Computed values

Compound, System, Theory, Remark, Result
wurtzite CdS (P63mc) with Al on 2.78% of the Cd sites (5.5×10²⁰ cm⁻³), "periodic array of neutral dopants, at the undoped r2SCAN+rVV10 lattice, no spin-orbit coupling", DFT-r2SCAN, the same calculation in HSE06 missed its lab check, calculated change in Eg on adding as many electrons to the undoped host in jellium -0.016 eV; blue shift of the absorption edge of the undoped host at the same electron concentration in jellium 1.077 eV; Drude effective mass of the pure host with as many conduction electrons on a homogeneous positive background 0.375 m_0; intraband plasma frequency of the pure host at equal electron doping with a homogeneous neutralizing background 1.43 eV
ZnSe (F-43m) at a substitutional Na doping level of 3.4×10²⁰ cm⁻³ (Zn-site dopant fraction x = 1.56%), "periodic array of neutral dopants, at the undoped r2SCAN lattice, no spin-orbit coupling", DFT-r2SCAN, the same calculation in HSE06 missed its lab check, "calculated hole-induced band gap change in the pristine host (jellium model, equal carrier density) 0.009 eV; increase in the absorption threshold energy on adding the same number of holes to the undoped host in jellium 0.195 eV; Drude effective mass of the pure host with as many valence-band holes on a homogeneous negative background 0.682 m_0; bare plasma frequency ωp of the pristine host at equal hole density in a uniform neutralising background 0.833 eV"
cubic ZnS (F-43m) doped with Cl on 6.25% of the S sites (1.6×10²¹ cm⁻³), "periodic array of neutral dopants, at the undoped r2SCAN lattice, no spin-orbit coupling", LAK on r2SCAN geometries, the same calculation in HSE06 missed its lab check, calculated change in Eg on adding as many electrons to the undoped host in jellium 0.001 eV
CdTe (F-43m) at a substitutional P doping level of 2.3×10²⁰ cm⁻³ (Te-site dopant fraction x = 1.56%), "periodic array of neutral dopants, at the undoped r2SCAN+rVV10 lattice, no spin-orbit coupling", TASK on r2SCAN geometries, the same calculation in HSE06 missed its lab check, "calculated hole-induced band gap change in the pristine host (jellium model, equal carrier density) 0.008 eV; increase in the absorption threshold energy on adding the same number of holes to the undoped host in jellium 0.169 eV; Drude effective mass of the pure host with as many valence-band holes on a homogeneous negative background 0.605 m_0; bare plasma frequency ωp of the pristine host at equal hole density in a uniform neutralising background 0.718 eV"
"cubic SrTiO3:Nb (Pm-3m) with Nb_Ti on 3.7% of Ti sites, 6.2×10²⁰ cm⁻³", "periodic array of neutral dopants, at the undoped r2SCAN lattice, no spin-orbit coupling", LAK on r2SCAN geometries, the same calculation in HSE06 missed its lab check; forms that distort the whole host were lower, calculated change in Eg on adding as many electrons to the undoped host in jellium 0.053 eV; Drude effective mass of the pure host with as many conduction electrons on a homogeneous positive background 0.750 m_0; intraband plasma frequency of the pure host at equal electron doping with a homogeneous neutralizing background 1.07 eV
ZnSe (F-43m) at a substitutional Al doping level of 3.4×10²⁰ cm⁻³ (Zn-site dopant fraction x = 1.56%), "periodic array of neutral dopants, at the undoped r2SCAN lattice, no spin-orbit coupling", TASK on r2SCAN geometries, the same calculation in HSE06 missed its lab check, calculated change in Eg on adding as many electrons to the undoped host in jellium -0.018 eV; blue shift of the absorption edge of the undoped host at the same electron concentration in jellium 0.831 eV; Drude effective mass of the pure host with as many conduction electrons on a homogeneous positive background 0.320 m_0; intraband plasma frequency of the pure host at equal electron doping with a homogeneous neutralizing background 1.22 eV
2H-MoSe2 (P63/mmc) with Ti on 4.17% of the Mo sites (6.7×10²⁰ cm⁻³), "bulk layered crystal, periodic array of neutral dopants, at the undoped r2SCAN+rVV10 lattice, no spin-orbit coupling", r2SCAN on r2SCAN+rVV10 geometries, the same calculation in HSE06 missed its lab check, "calculated hole-induced band gap change in the pristine host (jellium model, equal carrier density) 0.014 eV"